{"compound": "orthorhombic potassium europium magnesium antimonide K2EuMgSb2", "space_group": "Pmc2_1", "method": "r2SCAN+rVV10 shifted to the HSE06 gap", "refractive index at 589 nm (along a)": 2.69, "refractive index at 589 nm (along b)": 2.79, "refractive index at 589 nm (along c)": 2.86}
{"compound": "orthorhombic SnOF2", "space_group": "Pca2_1", "method": "r2SCAN+rVV10 shifted to the HSE06 gap", "refractive index at 589 nm (along a)": 1.73, "refractive index at 589 nm (along b)": 1.73, "refractive index at 589 nm (along c)": 1.72}
{"compound": "tetragonal intermetallic Zr3Pd4Bi4", "space_group": "I-42m", "method": "r2SCAN shifted to the HSE06 gap", "refractive index at 589 nm (across c)": 5.40, "refractive index at 589 nm (along c)": 4.25}
{"compound": "orthorhombic AgPtSbS3", "space_group": "P2_12_12_1", "method": "r2SCAN shifted to the HSE06 gap", "refractive index at 589 nm (along a)": 3.67, "refractive index at 589 nm (along b)": 4.02, "refractive index at 589 nm (along c)": 4.50}
{"compound": "rhombohedral calcium bismuth gallium oxide CaBiGa2O6", "space_group": "R3", "method": "r2SCAN shifted to the HSE06 gap", "refractive index at 589 nm (across c)": 2.89, "refractive index at 589 nm (along c)": 1.97}
{"compound": "tetragonal calcium americium vanadium oxide CaAmV2O8", "space_group": "I-4m2", "method": "r2SCAN shifted to the HSE06 gap", "refractive index at 589 nm (across c)": 2.30, "refractive index at 589 nm (along c)": 2.76}
{"compound": "orthorhombic intermetallic K2LiAlBi2", "space_group": "Ibam", "method": "r2SCAN shifted to the HSE06 gap + SOC", "refractive index at 589 nm (along a)": 3.23, "refractive index at 589 nm (along b)": 3.35, "refractive index at 589 nm (along c)": 3.65}
{"compound": "KCeAgTe3", "space_group": "P21/m", "method": "r2SCAN+rVV10 shifted to the HSE06 gap", "refractive index at 589 nm (at 44° from c)": 3.29, "refractive index at 589 nm (along b)": 2.89, "refractive index at 589 nm (at 26° from a)": 2.90}
{"compound": "trigonal YCuSeS", "space_group": "P3m1", "method": "r2SCAN shifted to the HSE06 gap", "refractive index at 589 nm (across c)": 3.02, "refractive index at 589 nm (along c)": 2.99}
{"compound": "triclinic C20H24N2O6", "space_group": "P-1", "method": "r2SCAN+rVV10 shifted to the HSE06 gap", "refractive index at 589 nm (at 26° from a)": 1.52, "refractive index at 589 nm (at 60° from c)": 1.84, "refractive index at 589 nm (at 37° from b)": 2.15}
{"compound": "KLi6RuO6", "space_group": "R-3m", "method": "r2SCAN shifted to the HSE06 gap", "refractive index at 589 nm (across c)": 2.10, "refractive index at 589 nm (along c)": 2.05}
{"compound": "AgOsF6", "space_group": "R-3", "method": "r2SCAN shifted to the HSE06 gap", "refractive index at 589 nm (across c)": 1.81, "refractive index at 589 nm (along c)": 1.88}
{"compound": "rhombohedral barium tantalum tungsten oxide Ba2Ta3WO12", "space_group": "R-3m", "method": "r2SCAN+U shifted to the HSE06 gap", "refractive index at 589 nm (across c)": 2.26, "refractive index at 589 nm (along c)": 2.32}
{"compound": "rhombohedral sodium barium manganese fluoride Na2BaMnF6", "space_group": "R3", "method": "r2SCAN+U shifted to the HSE06 gap", "refractive index at 589 nm (across c)": 1.46, "refractive index at 589 nm (along c)": 1.45}
{"compound": "rhombohedral indium(II) sulfide", "space_group": "R3m", "method": "r2SCAN shifted to the HSE06 gap", "refractive index at 589 nm (across c)": 4.46, "refractive index at 589 nm (along c)": 4.58}
{"compound": "tetragonal cadmium oxyorthosilicate", "space_group": "P4/nmm", "method": "r2SCAN shifted to the HSE06 gap", "refractive index at 589 nm (across c)": 1.99, "refractive index at 589 nm (along c)": 1.98}